{"compound": "amorphous InGaZnO₄ surface with 6.9 OH groups per nm²", "system": "band of the bend of OH bonded to Ga and In (the 4th highest in wavenumber of 5 such; one mode per cell) at the reacting site after the step O-SiH2(NEt2)* + H2O → O-SiH2(OH)* + HNEt2 (earlier: SiH2(NEt2)2 binds at O-H and loses NEt2 as HNEt2), lateral cell size 1.2 nm²", "method": "PBEsol", "remark": "not checked against measurements; one small patch, and a learned potential made the glass; the product may have lower forms; rough, from few k-points", "infrared intensity (per cell, summed over both in-plane directions) [km/mol]": 190}
{"compound": "amorphous SiO₂ surface with 4.1 OH groups per nm²", "system": "band of the bend of OH bonded to Si (mixed with the Si-O stretch of OH bonded to Si; motion of the slab's own bonds; the lower in wavenumber of 2 such; one mode per cell) at the reacting site after the step O-H* + Si(nPr)(OMe)3 → O-Si(OMe)3* + C3H8, lateral cell size 1.5 nm²", "method": "r2SCAN+rVV10", "remark": "not checked against measurements; one small patch, and a learned potential made the glass; the product may have lower forms", "infrared intensity (per cell, field normal to the surface) [km/mol]": 16}
{"compound": "Si(100)-(2×1) surface made up of H–Si–Si–NH₂ dimers with all NH₂ groups on one side of the row", "system": "band of the rock of CH3 bonded to C (mixed with the C-C stretch of CH3 bonded to C; the higher in wavenumber of 2 such; 2 modes per cell) at the reacting site after the step N-H* + Hf(NEtMe)4 → N-Hf(NEtMe)3* + HNEtMe, lateral cell size 1.2 nm²", "method": "PBEsol", "remark": "not checked against measurements; the product may have lower forms", "infrared intensity (per cell, field normal to the surface) [km/mol]": 1.8}
{"compound": "amorphous HfO2 with 6.7 OH per nm²", "system": "band of the symmetric Hf-O stretch of O bonded to two Hf (one mode per cell) at the reacting site after the step O-H* + O-HfCl3* → (O)2HfCl2* + HCl (earlier: HfCl4 binds at O-H and loses Cl as HCl), 1.2 nm² cell", "method": "PBEsol", "remark": "not checked against measurements; one small patch, and a learned potential made the glass; the product may have lower forms", "infrared intensity (per cell, field normal to the surface) [km/mol]": 0.6}
{"compound": "NH₂/NH-terminated β-Si₃N₄(0001) (6.0 NH₂ nm⁻², 6.0 NH nm⁻²)", "system": "band of the antisymmetric Si-N stretch of NH bonded to two Si (one mode per cell) at the reacting site after the step Mo(CO)6 → Mo(CO)5* + CO, lateral cell size 1.5 nm²", "method": "r2SCAN+rVV10", "remark": "not checked against measurements; the product may have lower forms; less sure, as it couples to atoms that were held", "infrared intensity (per cell, field normal to the surface) [km/mol]": 1.4}
{"compound": "bare Ru(0001)", "system": "band of the symmetric Ru-N stretch of N bonded to two C and two Ru (mixed with the motion of the slab's own bonds; one mode per cell) at the reacting site before the step NMe2* → NMe* + CH3* (earlier: NMe2 is adsorbed alone), 1.0 nm² cell", "method": "rev-vdW-DF2", "remark": "not checked against measurements", "infrared intensity (per cell, field normal to the surface) [km/mol]": 1.4}
{"compound": "Mo(110) (clean)", "system": "band of the skeletal bend at CH bonded to two C and two Mo (the lower in wavenumber of 2 such; 2 modes per cell) at the reacting site before the step C5H5* → C5H4* + H* (earlier: Cp is adsorbed alone), lateral cell size 1.1 nm²", "method": "PBEsol", "remark": "not checked against measurements", "infrared intensity (per cell, field normal to the surface) [km/mol]": 0.0}
{"compound": "hydroxylated α-Al₂O₃(0001) surface with 15.3 bridging OH groups per nm²", "system": "band of the O-H stretch of weakly hydrogen-bonded OH bonded to two Al (3 modes per cell) at the reacting site after the step O-H* + HfI4 → O-HfI3* + HI, lateral cell size 1.4 nm²", "method": "r2SCAN+rVV10", "remark": "not checked against measurements; the product may have lower forms", "infrared intensity (per cell, field normal to the surface) [km/mol]": 140}
{"compound": "Ir(111) (clean)", "system": "band of the Ir-H stretch of IrH bonded to 9 Ir (2 modes per cell) at the reacting site after the step H2 → H* + H* (H2 dissociates at a bond to H), lateral cell size 1.0 nm²", "method": "PBEsol", "remark": "not checked against measurements; the product may have lower forms", "infrared intensity (per cell, field normal to the surface) [km/mol]": 0.0}
{"compound": "bare Ta(110)", "system": "band of the bend of CH bonded to two C and two Ta (mixed with the C-C stretch of CH bonded to two C and Ta; the highest in wavenumber of 9 such; one mode per cell) at the reacting site after the step RuCp2 → Ru(C5H5)* + C5H5*, 1.2 nm² cell", "method": "PBEsol", "remark": "not checked against measurements; the product may have lower forms", "infrared intensity (per cell, field normal to the surface) [km/mol]": 0.0}
{"compound": "AlN(101̄0) fully covered with Al–NH₂ and N–H groups (one adsorbate per top-layer Al or N)", "system": "band of the bend of NH bonded to three Al (the 2nd highest in wavenumber of 3 such; one mode per cell) at the reacting site after the step N-H* + N-Hf(NH2)3* → (N)2Hf(NH2)2* + NH3 (earlier: HfCl4 binds at N-H and loses Cl as HCl, then NH3 replaces the grafted group's Cl with NH2, releasing HCl (three times)), lateral cell size 0.9 nm²", "method": "PBEsol", "remark": "not checked against measurements; the product may have lower forms", "infrared intensity (per cell, field normal to the surface) [km/mol]": 0.0}